oxygen vacancy after S addition in the near-interface region of Al₂O₃ (amorphous) on In₂O₃(001) (bixbyite), a-Al₂O₃ side of interface 1, d = 0.1 Å; TASK (remark: one site in one model; a metastable level in HSE06; the same calculation in HSE06 missed its lab check); (+2/+1) charge-transition level measured from the valence-band top of bixbyite In₂O₃: 1.46 eV; (+1/0) charge-transition level measured from the valence-band top of bixbyite In₂O₃: 0.25 eV
a-InGaZnO₄ (low density, 4.75 g/cc), O atom (bonded to 2 In and 1 Ga; 2.69 Å from the defect) at interstitial H (charge -1; as H on metal; nearest metals Zn at 1.7 Å, In at 2.2 Å, In at 2.2 Å, Ga at 2.9 Å and In at 3.3 Å); r2SCAN (remark: such values missed their lab check; a learned potential made the glass; usually not the lowest form at this charge; includes a lasting rearrangement of the glass); electric quadrupole coupling constant C_Q of the O-17 nucleus: 5.57 MHz; asymmetry parameter η of the electric field gradient tensor: 0.15
the reaction SiCl3I* → SiCl2I* + Cl* on Si-terminated tetragonal MoSi2(112); harmonic transition-state theory on optB88-vdW//rev-vdW-DF2 (remark: the same calculation in rev-vdW-DF2 missed its lab check on barriers); lg(k_fwd/s⁻¹) at 200 °C: 7.1; lg(k_fwd/s⁻¹) at 300 °C: 8.2; lg(k_fwd/s⁻¹) at 400 °C: 9.0; log10 of the backward rate constant in site⁻¹ s⁻¹ at 300 °C and unit coverages: -5.3; log10 of the fraction of gas-phase collisions with the surface that lead to reaction at 300 °C: -3.4
clean Rh(111), O atom (bonded to C, and to Rh of the surface) of intact adsorbed acetic acid, surface coverage 1.01 nm⁻²; PBEsol ΔSCF on r2SCAN+rVV10 geometries (remark: not checked against measurements); ΔBE(O 1s) vs. O bonded to C in AcOH(g) (adsorbate-free surface work function Φ added): -0.84 eV
gaseous CH3CF2, name: 1,1-difluoroethyl radical; CCSD(T)//ωB97X-D3(BJ) (remark: not checked against measurements); vertical ionisation energy (VIE): 9.21 eV; vertical electron detachment energy of the anion: 1.68 eV
clean Mo(110), reaction Mo(CO)6 → Mo(CO)5* + CO* at a full inhibitor layer of methanethiol (bound by MeSH → CH3S* + ½ H2; 7.8 per nm²), 1.54 nm² surface unit cell; r2SCAN+rVV10 (remark: not checked against measurements; from a constrained structure, not a true saddle); ETS relative to the separated reactants: 0.73 eV; activation energy from the adsorbed state: 1.19 eV; transition-state energy difference between the inhibited and uninhibited surfaces (inhibited − uninhibited, each at its best site): 6.04 eV
amorphous SiO2 with 4.1 OH per nm², carrying the product of O-H* + MoO2Br2 → O-MoO2Br* + HBr, reaction MoO2Br* + H2 → MoHOBr(OH)*, 1.45 nm² cell; ωB97M-V//r2SCAN+rVV10 (remark: not checked against measurements; a lower path may exist; one patch of a glass that a learned potential made; the slab has a lower form); activation energy from the adsorbed state: 1.57 eV; ETS relative to the separated reactants: 1.43 eV
amorphous Si2N2O, one Ne atom, at one cell's bottleneck, in a ring of 5 Si, 4 N and 1 O atoms, centred 1.85 Å from the nearest atom of the undisturbed glass, closest contact Ne to O 2.19 Å; rev-vdW-DF2 on r2SCAN+rVV10 geometries (remark: not checked against measurements; a learned potential made the glass); permeation energy barrier ΔE_perm (top of the easiest pathway through the glass, with the free gas as zero): 2.43 eV; energy barrier for diffusion along the easiest path through the glass (highest point minus lowest-energy site): 2.48 eV
substitutional Sn on an Zn site with added H near the amorphous Al₂O₃/amorphous InGaZn₄O₇ interface, a-InGaZn₄O₇ side of interface 1, d = 2.3 Å; HISS (remark: one site in one model; shallow levels aren't counted); most stable defect charge state with the Fermi energy at the amorphous InGaZn₄O₇ valence-band edge: 3 e; stable charge q with the Fermi energy at the amorphous InGaZn₄O₇ conduction-band edge: 1 e
a-InGaZnO (In:Ga:Zn = 1:4:1), O atom (bonded to 3 Ga; 3.79 Å from the defect) (the 2nd highest in coupling of 3 such) at interstitial H (charge -1; as a hydroxyl; nearest metals Ga at 2.4 Å, In at 2.4 Å, Ga at 2.6 Å, Ga at 2.7 Å and Ga at 3.3 Å); r2SCAN (remark: such values missed their lab check; a learned potential made the glass; metals trap two of the electrons, and in HSE06 such forms are almost never as stable as charge +1; includes a lasting rearrangement of the glass); electric quadrupole coupling constant C_Q of the O-17 nucleus: 5.12 MHz; asymmetry parameter η of the electric field gradient tensor: 0.28
isolated system of two neutral chlorine atoms, most stable electronic state found within the spin-unrestricted approach; scalar-relativistic r2SCAN; difference between the numbers of majority- and minority-spin electrons at 0.45 Å: 0.00; difference between the numbers of majority- and minority-spin electrons at 0.5 Å: 0.00; difference between the numbers of majority- and minority-spin electrons at 0.6 Å: 0.00; difference between the numbers of majority- and minority-spin electrons at 0.7 Å: 4; difference between the numbers of majority- and minority-spin electrons at 0.8 Å: 4; difference between the numbers of majority- and minority-spin electrons at 0.9 Å: 0.00
β-Si₃N₄ (P6₃/m), C substituting for Si complexed with C substituting for Si, charge -2, Cs symmetry, local vibrational mode: the 2nd highest of 3 found about its light atoms, in a phonon gap; PBEsol at r2SCAN's lattice (remark: its lab check passed, but had no case like this; further local modes may be missing); harmonic mode frequency ω (84-site supercell, Brillouin zone sampled at one point): 768 cm⁻¹
silicon (100)-(2×1) surface with one NH₂ group and one hydrogen atom per dimer and the groups lined up on one side of the row, band of the symmetric N-H stretch of NH2 bonded to Si (the higher in wavenumber of 2 such; one mode per cell) at the reacting site after the step N-H* + MoO2Cl2 → N-MoO2Cl* + HCl, 1.2 nm² supercell; r2SCAN+rVV10 (remark: not checked against measurements; this method's intensities are noisy on Si and Ge, and weak ones by twofold or more; the product may have lower forms); IR intensity per cell with the field normal to the surface: 2.9 km/mol
thermal ALD of Ru on Ru(0001) from Ru(MeCp)2, then HI, then H2, doses: 10 Pa for 2 s then 100 Pa for 10 s then 100 Pa for 10 s, with 5 s purges; a mean-field microkinetic model on r2SCAN+rVV10//rev-vdW-DF2 (worse than guessing on published processes) (remark: this model missed its lab check; the model has no sink for the precursor's carbon, so any that stays limits growth; self-limited growth, with solid C favoured); net growth per cycle (GPC) of Ru at 400 °C: 0.54 atoms/nm²
AlB2-type YB₂, r2SCAN-optimized geometry; HSE06; ρ₀λ product along a (constant mean free path approximation): 12.2 ×10⁻¹⁶ Ω m²; ρ₀λ product along c (constant mean free path approximation): 15.3 ×10⁻¹⁶ Ω m²; ρλ product (constant mean free path, from the direction-averaged conductivity): 13.1 ×10⁻¹⁶ Ω m²
a-InGaO (In:Ga = 3:1), In atom (bonded to 6 O at 2.07 to 2.38 Å), non-defective cell, melt-quench realization 2; r2SCAN with semicore states (remark: such values missed their lab check, which had only other elements; a learned potential made the glass); C_Q(¹¹⁵In): 126 MHz
Ag (Fm3̄m), W_Ag at the unstable stacking fault along the 1/6[112̄] slip path on (111); r2SCAN; m_W at the fault-plane nearest site: 2.26 Bohr magnetons; μ(W) far from the fault: 2.10 Bohr magnetons
first transition state in the aqueous cleavage of the Si-Si bond of Si(SiH3)(OH)2-SiH3 (a cluster model of silicon) by HF with HCl, 3 further explicit waters, etchant at 1 mol/L, its parts already together, associative path; at this point: Si-F forms and H transfer; B3LYP-D4/C-PCM; Si(central)–Si(leaving) bond length: 2.387 Å; imaginary frequency (absolute value): 142 cm⁻¹; length of the partially formed Si-F bond: 2.116 Å; angle between the forming bond and the leaving-group bond: 178 deg
CH₂CH* → CH₂* + CH* on Co/Si-terminated CoSi(100); r2SCAN+rVV10//rev-vdW-DF2 (remark: the same calculation in rev-vdW-DF2 missed its lab check; the slab's lower magnetic state isn't used); activation energy from the adsorbed reactant: 1.65 eV
monoclinic ZrO₂, space group P21/c, with Sc on 12.5% and Nb on 12.5% of cation sites, no applied stress, one SQS realization with cell contents Zr₂₄Sc₄Nb₄O₆₄; r2SCAN+rVV10 (remark: not checked against measurements); polycrystalline bulk modulus in the Hill approximation: 163 GPa; Hill average of the shear modulus, μH: 90 GPa
m-phase ZrO₂ (P21/c), uncompensated V_O site fraction 3.12%, Zr₃₂O₆₂ cell at its equilibrium lattice parameters; LDA (remark: not checked against measurements); smallest pseudocubic lattice constant: 5.080 Å; median of the three pseudocubic lattice parameters: 5.183 Å; longest pseudocubic lattice parameter: 5.226 Å
a-InGaZnO (In:Ga:Zn = 5:1:3), In atom (bonded to 6 O; 3.86 Å from the defect) at an O vacancy (charge +2; the missing O was bonded to 3 In; nearest metals In at 2.1 Å, In at 2.4 Å, In at 2.5 Å, Ga at 3.1 Å and Zn at 3.5 Å); r2SCAN (remark: not checked against measurements; a learned potential made the glass; without the cell's charged background, about 0.2 eV higher per unit of positive charge; with the core hole its sign may differ); initial-state ΔBE(In 1s) vs. the In mean in the defect-free film: 0.10 eV; initial-state contribution to the In 1s binding energy shift, referenced to the same atom with no defect present: 0.29 eV
free pair of neutral zirconium and tin atoms, most stable electronic state found within the spin-unrestricted approach; scalar-relativistic r2SCAN; difference between the numbers of majority- and minority-spin electrons at 0.3 Å: 4; difference between the numbers of majority- and minority-spin electrons at 0.35 Å: 4; difference between the numbers of majority- and minority-spin electrons at 0.4 Å: 2; difference between the numbers of majority- and minority-spin electrons at 0.5 Å: 6; difference between the numbers of majority- and minority-spin electrons at 0.6 Å: 2; difference between the numbers of majority- and minority-spin electrons at 0.7 Å: 2
gas-phase dissociative electron attachment e⁻ + MoO2EtCl → MoO2Et + Cl⁻; ωB97M-V//ωB97X-D3(BJ) (remark: not checked against measurements); thermochemical threshold at 0 K: 0.64 eV
monoclinic HfO₂ (P2₁/c), Pd substituting for Hf, N↑ − N↓ equivalent to 1 μB at q = -1 and 0 μB at q = -2, higher-lying local minimum at q = -2; r2SCAN + one-dimensional multiphonon theory with HSE06 coupling (remark: a lower electronic state was found; such values missed their lab check badly, and real capture can be far faster); σn(T = 300 K) for direct multiphonon capture of an electron at a defect of charge -1: 9.8e-20 cm²
•Si≡Si3 defect near the SiO₂/Si(001) interface in model 3, 0.8 Å into the Si from interface 2, total charge -1, reaction: Si-H + H in a bond of the channel → bare Si + H2; HISS (remark: one path at one site in one model; the bonds that change differ from those named; the reactants have a lower arrangement; the same calculation in HSE06 missed its lab check); energy of the initial state relative to the neutral dangling bond alone, H2 in the gas and an electron at the conduction edge of Si: 0.11 eV
dissociation of adsorbed CH₂CH(CH₂)O into adsorbed CH₂CHCH₂ and O on Ir(211); r2SCAN+rVV10//rev-vdW-DF2 (remark: not checked against measurements); reaction energy relative to isolated adsorbed species, without coadsorbate interactions: -1.61 eV
trigonally bonded (sp²) a-BN, one HCl molecule, lowest-energy interstitial site of one cell, centre 3.25 Å from the nearest pristine host atom, shortest contact with the host H···N 2.16 Å, static configuration; r2SCAN+rVV10 (remark: the glass is a bond-switching model; for the intact gas, which may also react with the glass); molecular Bader charge: -0.03 e; bond distance within the molecule: 1.308 Å; maximum displacement magnitude among the glass matrix atoms: 0.07 Å; glass strain energy: 0.03 eV
SrZnSi (P6₃/mmc), r2SCAN-optimized geometry; LAK + Boltzmann transport with a constant relaxation time (remark: the same calculation in r2SCAN missed its lab check on Hall coefficients for a constant mean free path; the mean Hall coefficient's sign depends on the scattering that is assumed; may not be converged; so anisotropic that a polycrystal's value can lie far from the mean); weak-field ordinary Hall coefficient at 295 K with the magnetic field along the a axis: 70.7 ×10⁻¹⁰ m³/C; RH (ordinary, B → 0, B ∥ c, T = 295 K, negative if electron-like): 147 ×10⁻¹⁰ m³/C; directionally averaged low-field Hall coefficient R0 at T = 295 K: 96.1 ×10⁻¹⁰ m³/C
Cu (Fm3̄m), sheared along [11̄0] on (110), cell otherwise free to relax; r2SCAN; strain energy at 15.8% shear strain: 19.6 meV/atom; strain energy at 17.5% shear strain: 22.7 meV/atom
polar orthorhombic (Pca21) HfO2 with Ca on 3.12% of the cation sites and compensating vacancies on 1.56% of the O sites, (111) film at +3% biaxial strain, one quasi-random Hf31CaO63 cell; LDA (remark: not checked against measurements); calculated energy gap (counting any defect levels): 3.70 eV
gaseous RuO(dmbd)(CO)2, dmbd: 2,3-dimethylbutadiene; r2SCAN-D4//ωB97X-D3(BJ); ΔEST (triplet minus singlet): 22.6 kJ/mol